Calculated properties

DFT (PBEsol) predicts that a neutral Au-on-Pb antisite defect in Au2PbP2 in Cmcm, orthorhombic (30 atoms per supercell) has a mean radial displacement of the defect's first coordination shell (positive outward) of -0.123 Å and a displacement d_max of the most displaced host atom of 0.230 Å.

DFT (PBEsol) gives a neutral Nb vacancy in TiNbRu2 in Fm-3m (32-atom cell) a mean radial displacement of the defect's first coordination shell (positive outward) of -0.004 Å and a displacement d_max of the most displaced host atom of 0.108 Å.

r2SCAN meta-GGA predicts that a neutral vacant Sb site (site 3 of 7) in Ga4Al3Sb7 in R3m, rhombohedral (42 atoms per supercell) has a mean radial displacement of the defect's first coordination shell (positive outward) of -0.501 Å and a displacement d_max of the most displaced host atom of 0.826 Å.

DFT (PBEsol) gives a neutral Al-on-As antisite defect in InAlAsP in Pmm2, orthorhombic (32 atoms per supercell) a mean radial displacement of the defect's first coordination shell (positive outward) of 0.033 Å and a displacement d_max of the most displaced host atom of 0.315 Å.

DFT (PBEsol) gives a neutral vacant O site (site 3 of 4) in MgZn3O4 in P3m1, trigonal (32 atoms per supercell) a mean radial displacement of the defect's first coordination shell (positive outward) of -0.075 Å and a displacement d_max of the most displaced host atom of 0.294 Å.

DFT (PBEsol) predicts that a neutral vacant In site in InAl2Sb3 in I-4m2, tetragonal (30 atoms per supercell) has a mean radial displacement of the defect's first coordination shell (positive outward) of -0.467 Å and a displacement d_max of the most displaced host atom of 0.496 Å.

DFT-LDA predicts that a neutral Sn vacancy (site 3 of 4) in SiSn in P1 (32-atom cell) has a mean radial displacement of the defect's first coordination shell (positive outward) of -0.529 Å and a displacement d_max of the most displaced host atom of 0.607 Å.

r2SCAN meta-GGA predicts that a neutral vacant Bi site in KBiS2 in R-3m, rhombohedral (28 atoms per supercell) has a mean radial displacement of the defect's first coordination shell (positive outward) of 0.182 Å and a displacement d_max of the most displaced host atom of 0.223 Å.

DFT (PBEsol) gives a neutral vacant N site in TaNbN2 in P-6m2, hexagonal (36 atoms per supercell) a mean radial displacement of the defect's first coordination shell (positive outward) of 0.010 Å and a displacement d_max of the most displaced host atom of 0.014 Å.

DFT (PBE) predicts that a neutral vacant Mg site in MgZn2O3 in P21, monoclinic (24 atoms per supercell) has a mean radial displacement of the defect's first coordination shell (positive outward) of 0.223 Å and a displacement d_max of the most displaced host atom of 0.256 Å.

DFT (PBE) predicts that a neutral As-on-Ga antisite defect in In3GaAs4 in P-43m, cubic (32 atoms per supercell) has a mean radial displacement of the defect's first coordination shell (positive outward) of 0.111 Å and a displacement d_max of the most displaced host atom of 0.111 Å.

r2SCAN meta-GGA gives a neutral vacant Cd site (site 2 of 2) in Cd3MgS2Se2 in Cmm2, orthorhombic (32 atoms per supercell) a mean radial displacement of the defect's first coordination shell (positive outward) of -0.079 Å and a displacement d_max of the most displaced host atom of 0.110 Å.

DFT (PBEsol) gives a neutral Co vacancy in Fe4Co3Pd in Im-3m (32-atom cell) a mean radial displacement of the defect's first coordination shell (positive outward) of -0.115 Å and a displacement d_max of the most displaced host atom of 0.115 Å.

DFT (PBE) predicts that a neutral vacant Cu site (site 2 of 2) in Hg-1223 (HgBa2Ca2Cu3O8) (32 atoms per supercell) has a mean radial displacement of the defect's first coordination shell (positive outward) of 0.116 Å and a displacement d_max of the most displaced host atom of 0.116 Å.

DFT (PBEsol) predicts that a neutral vacant In site in InAlO3 in R3c, rhombohedral (40 atoms per supercell) has a mean radial displacement of the defect's first coordination shell (positive outward) of 0.142 Å and a displacement d_max of the most displaced host atom of 0.185 Å.

r2SCAN meta-GGA predicts that a neutral vacant Mg site in SrMg2Bi2 in P-3m1, trigonal (30 atoms per supercell) has a mean radial displacement of the defect's first coordination shell (positive outward) of -0.030 Å and a displacement d_max of the most displaced host atom of 0.095 Å.

DFT (PBE) predicts that a neutral Mg-on-Zn antisite defect in MgCd2ZnSe4 in I-4, tetragonal (32 atoms per supercell) has a mean radial displacement of the defect's first coordination shell (positive outward) of 0.079 Å and a displacement d_max of the most displaced host atom of 0.081 Å.

DFT (PBEsol) gives a neutral vacant Se site (site 4 of 4) in Cd7HgSe6Te2 in Amm2, orthorhombic (32 atoms per supercell) a mean radial displacement of the defect's first coordination shell (positive outward) of -0.282 Å and a displacement d_max of the most displaced host atom of 0.742 Å.

r2SCAN meta-GGA predicts that a neutral vacant Si site in ZrSiS in P4/nmm, tetragonal (24 atoms per supercell) has a mean radial displacement of the defect's first coordination shell (positive outward) of -0.001 Å and a displacement d_max of the most displaced host atom of 0.075 Å.

DFT (PBEsol) gives a neutral Cu-on-Mo antisite defect (next to 12 Al) in Mo2CuAl5 in P4/mmm, tetragonal (32 atoms per supercell) a mean radial displacement of the defect's first coordination shell (positive outward) of 0.001 Å and a displacement d_max of the most displaced host atom of 0.096 Å.

rev-vdW-DF2 predicts that a neutral Ni-on-Pt antisite defect in PtNiTe2 in R3m, rhombohedral (biaxial ε∥ = +1.5% on (0001), 28 atoms/cell) has a mean radial displacement of the defect's first coordination shell (positive outward) of -0.103 Å and a displacement d_max of the most displaced host atom of 0.158 Å.

DFT (PBE) gives a neutral Co-on-Al antisite defect in Co4Al3Fe in Im-3m, cubic (32 atoms per supercell) a mean radial displacement of the defect's first coordination shell (positive outward) of -0.028 Å and a displacement d_max of the most displaced host atom of 0.028 Å.

DFT (PBEsol) gives a neutral vacant Ti site in TiAl3O6 in R3, rhombohedral (40 atoms per supercell) a mean radial displacement of the defect's first coordination shell (positive outward) of 0.099 Å and a displacement d_max of the most displaced host atom of 0.299 Å.

PBE+D3(BJ) gives a neutral W-on-Nb antisite defect in WNbSe2Te2 in P3m1, trigonal (24 atoms per supercell) a mean radial displacement of the defect's first coordination shell (positive outward) of -0.045 Å and a displacement d_max of the most displaced host atom of 0.102 Å.

r2SCAN meta-GGA gives a neutral vacant O site (next to 4 Ti) in Hf3Ti3N4O6 in Amm2, orthorhombic (48 atoms per supercell) a mean radial displacement of the defect's first coordination shell (positive outward) of 0.084 Å and a displacement d_max of the most displaced host atom of 0.119 Å.

DFT (PBE) gives a neutral vacant C site (site 3 of 3) in Si5C3Ge2 in Cm, monoclinic (30 atoms per supercell) a mean radial displacement of the defect's first coordination shell (positive outward) of -0.257 Å and a displacement d_max of the most displaced host atom of 1.335 Å.

PBE+D3(BJ) gives a neutral vacant S site in Al4Se3S in P3m1, trigonal (32 atoms per supercell) a mean radial displacement of the defect's first coordination shell (positive outward) of -0.178 Å and a displacement d_max of the most displaced host atom of 0.179 Å.

DFT (PBE) gives a neutral vacant B site (site 3 of 4) in WCrB8 in C2/m, monoclinic (30 atoms per supercell) a mean radial displacement of the defect's first coordination shell (positive outward) of -0.012 Å and a displacement d_max of the most displaced host atom of 0.074 Å.

r2SCAN meta-GGA predicts that a neutral vacant As site (site 2 of 6) in GaAlAs2 in P3m1, trigonal (36 atoms per supercell) has a mean radial displacement of the defect's first coordination shell (positive outward) of -0.281 Å and a displacement d_max of the most displaced host atom of 0.404 Å.

DFT-LDA gives a neutral vacant B site in hexagonal MgB2 (24 atoms per supercell) a mean radial displacement of the defect's first coordination shell (positive outward) of 0.312 Å and a displacement d_max of the most displaced host atom of 0.312 Å.

DFT (PBEsol) predicts that a neutral Y-on-Cu antisite defect in Y2AuCuSb4 in P-4m2, tetragonal (32 atoms per supercell) has a mean radial displacement of the defect's first coordination shell (positive outward) of 0.087 Å and a displacement d_max of the most displaced host atom of 0.165 Å.

DFT (PBE) predicts that a neutral Si-on-Co antisite defect (site 2 of 2) in Co3NiSi8 in I4/mmm, tetragonal (24 atoms per supercell) has a mean radial displacement of the defect's first coordination shell (positive outward) of 0.126 Å and a displacement d_max of the most displaced host atom of 0.129 Å.